[PBEsol] Ag₂AuSn₄ [No. 166], under 2.5 GPa pressure: calculated energy band gap = 0.00 eV
[PET-MAD-S 1.6 (machine-learned potential)] CaSn₂ [No. 166]: wavenumber of the lowest-lying optical phonon at the Brillouin zone centre (negative if imaginary) = 129.3 cm^-1